Computed values

Task: estimate the r2SCAN+rVV10 result for a cubic rubidium iodide (110)/brownmillerite dicalcium aluminate (010) stack.
Answer: W_sep 0.625 J/m², shortest distance across the interface 2.66 Å and interfacial dipole -1.37 eV

Q: What does r2SCAN+rVV10 give for a monoclinic zinc diarsenide (100)/cubic mercuric fluoride (100) stack?
A: The W_sep is 1.34 J/m², the shortest distance across the interface is 2.01 Å and the interfacial dipole is -2.90 eV.

Task: estimate the r2SCAN+rVV10 result for a trigonal SrMg2As2(10-11)/tetragonal silver indium sulfide (110) stack.
Answer: W_sep 0.705 J/m², shortest distance across the interface 2.39 Å and interfacial dipole -1.65 eV

Q: What does r2SCAN+rVV10 give for a mullite-type Bi2Al4O9(010)/monoclinic lanthanum disilicate (011) stack?
A: The W_sep is 1.10 J/m², the shortest distance across the interface is 2.39 Å and the interfacial dipole is 1.32 eV.

Q: What does r2SCAN+rVV10 give for Fm-3m Al(100) on Pnma Sb2S3(100) (remark: this method failed a lab check: work of separation)?
A: The W_sep is 0.935 J/m².

Task: estimate the r2SCAN+rVV10 result for P-3m1 CaZn2P2(0001) on Fd-3m Si(110), fit 4.
Answer: W_sep 1.14 J/m², shortest distance across the interface 2.31 Å and interfacial dipole -0.620 eV

Task: estimate the r2SCAN+rVV10 result for an orthorhombic Y3Ge4(001)/hexagonal carbon(0001) stack.
Answer: W_sep 0.589 J/m², shortest distance across the interface 2.83 Å and work function of Y3Ge4 minus that of C -1.14 eV

Q: What does r2SCAN+rVV10 give for C2/m As2Te3(100) on Pm-3m BaSnO3(100)?
A: The W_sep is 0.324 J/m², the shortest distance across the interface is 2.97 Å and the interfacial dipole is -0.716 eV.